Computed values

crystal  symmetry  case  theory  E_vac − E_CBM [eV]
GaRbF₄(100) surface  I4̄m2  14.8 Å thin film  HSE06@PBE  3.20
Ga₂InAs₃(100) surface  Imm2  8.2 Å thin film  HSEsol  3.72